Computed values

Crystal; Space group; Case; Method; Remark; Result
a-In–Ga–Zn–O with cation ratio In:Ga:Zn = 1:2:1; -; "O atom (bonded to 1 In and 2 Ga; 2.98 Å from the defect) at an O vacancy (charge +2; the missing O was bonded to 1 In and 2 Ga; nearest metals Ga at 2.1 Å, In at 2.4 Å, Ga at 2.5 Å, Ga at 3.2 Å and Ga at 3.4 Å)"; HSE06 on r²SCAN geometries; "such values missed their lab check; a learned potential made the glass"; ¹⁷O C_Q 5.97 MHz
gas-phase dissociative ionization e⁻ + MgCp(NCO) → MgCp + NCO⁺ + 2 e⁻; -; -; PBE0-D3(BJ)//ωB97X-D3(BJ); not checked against measurements; thermochemical threshold at 0 K 16.45 eV
isolated neutral Mn–Br atom pair; -; lowest state found, referenced to the free atoms; scalar-relativistic r²SCAN; not checked against measurements; "two-body interaction energy at 0.6 Å separation 806.9 eV; two-body interaction energy at 0.7 Å separation 483.0 eV; two-body interaction energy at 0.8 Å separation 293.4 eV; two-body interaction energy at 0.9 Å separation 179.3 eV; two-body interaction energy at 1 Å separation 111.0 eV; two-body interaction energy at 1.1 Å separation 70.56 eV"
isolated neutral Zr–Re atom pair; -; lowest-energy state found, zero impact parameter, as a function of c.m. collision energy; scalar-relativistic Hartree-Fock; "not checked against measurements; lacks spin-orbit coupling, which matters here"; "r_min(E = 3 eV) 1.930 Å; r_min(E = 10 eV) 1.641 Å; r_min(E = 30 eV) 1.410 Å; r_min(E = 100 eV) 1.166 Å"
surface decomposition of Mo(OH)* to MoO* + H* on the Si termination of Mo₃Si(110); -; -; harmonic transition-state theory on rev-vdW-DF2; "this method missed its lab check on barriers; the barrier may be too low, as DFT didn't follow the whole path"; "log10 k_fwd (s⁻¹) at 200 °C -1.1; log10 k_fwd (s⁻¹) at 300 °C 1.2; log10 k_fwd (s⁻¹) at 400 °C 2.9; log10 of the reverse rate constant in s⁻¹ at 300 °C, per site at unit coverages 2.0"
beta-Si₃N₄; -; substitutional Cr impurity at the Si site (CrSi), charge 0, spin 1, about Cs symmetry, nucleus: Si with 4 N at 1.73 to 1.74 Å, 3.12 Å from the atom with the most spin, mean of 2 alike; HSE06; the isotropic part lacks core polarization; "²⁹Si isotropic hf coupling (Axx + Ayy + Azz)/3 -8.68 MHz; axial spin-dipolar term b of the ²⁹Si A-tensor (A∥ = a_iso + 2b) -1.01 MHz"
gas-phase dipolar dissociation Si₂H₅(NiPr₂) + e⁻ → NiPr₂⁺ (rearranged) + Si₂H₅⁻ + e⁻; -; parent molecule: (diisopropylamino)disilane; CCSD(T)//ωB97X-D3(BJ); not checked against measurements; thermochemical threshold at 0 K 6.96 eV
hexagonal LiB; No. 194; -; RPBE; "not checked against measurements; the lattice has imaginary phonons at 295 K in one or more functionals"; "product of bulk resistivity and electron mean free path for current along a, with constant mean free path 60.8 ×10⁻¹⁶ Ω m²; ρ₀λ product along c (constant mean free path approximation) 7.45 ×10⁻¹⁶ Ω m²; ρλ averaged over directions at constant λ 18.0 ×10⁻¹⁶ Ω m²"
gaseous GeF4; -; name: germanium tetrafluoride; binary-encounter-Bethe (BEB) theory on Hartree-Fock orbitals with an ωB97M-V threshold; "not checked against measurements; its ionization threshold is unsure"; electron energy at the ionization cross section maximum 120 eV
bare molybdenum(110); -; reaction phenol → C6H5O* + H* (by C-H scission), cell footprint 1.12 nm²; RPBE//r²SCAN+rVV10; not checked against measurements; reaction energy to the adsorbed products, relative to the separated reactants -0.79 eV
V_O containing one H in a-InGaZnO₄; -; mean across sites; HISS + transition-state theory with r²SCAN prefactors; "a learned potential made the glass; not checked against measurements; in r2SCAN it would probably ionise first at some sites"; "log10 hopping rate [s⁻¹], easiest (lowest-Ea) H hop among metals, charge +1, 100 °C -13.6; log10 hopping rate [s⁻¹], easiest (lowest-Ea) H hop among metals, charge +1, 250 °C -5.9; log10 hopping rate [s⁻¹], easiest (lowest-Ea) H hop among metals, charge +1, 400 °C -1.6"
fluorinated (111) surface of cubic bixbyite Y₂O₃, 3.1 F atoms/nm²; -; reaction Y* + 3 F* + Al(CH3)3(g) → Y vacancy + YF2(CH3)(g) + AlF(CH3)2(g) at a top Y atom (originally bonded to 3 O and 3 F), simulation cell with a 1.94 nm² cross-section parallel to the surface; HSE06-D3(BJ)//r²SCAN+rVV10; r2SCAN+rVV10 missed its lab check on which materials etch; energy change of the overall reaction per etched atom 9.13 eV